Calculated properties

r²SCAN, harmonic run on K₂W₃O₉(TeO₃) [P2₁/c] finished: mean force constant of Te by r2SCAN = 474 N/m